Calculated properties

At the r2SCAN+rVV10 level, an N atom (in C16H41N4Nb; bonded to H, 2 C and Nb; donating an H bond to O; N-C 1.48 to 1.50 Å, N-Nb 2.29 Å) of reacted Nb(NtBu)(NEt2)3 (turned into C16H41N4Nb (with H2 from the slab, on O)) on OH-terminated α-cristobalite SiO2(101) bearing 4.9 single Si–OH groups per square nanometer (coverage = 0.61/nm2) (remark: other products may be lower) shows a N-H bond distance of 1.06 angstrom, a length of the hydrogen bond donated to oxygen, measured between H and the acceptor of 1.66 angstrom and a height z (z = 0 at the top heavy atom of the adsorbate-free surface) of 1.9 angstrom.